DFT results

SCAN+rVV10 gives Mg6IrPd2 intermetallic [P-3m1] an enthalpy of formation of -0.47 eV/atom.
BLYP gives Sc3Zr3MnSb2 (scandium zirconium manganese antimonide) [P-62m] (remark: doubtful: it includes the strain energy of another functional's geometry) an enthalpy of formation of -0.46 eV/atom.
PET-OMAD-S (machine-learned potential) gives GeRuSi [P4/nmm] an enthalpy of formation of -0.36 eV/atom.
HSE06 gives ScZrSi (scandium zirconium silicide) [P4/nmm] (remark: doubtful: it includes the strain energy of another functional's geometry) an enthalpy of formation of -0.70 eV/atom.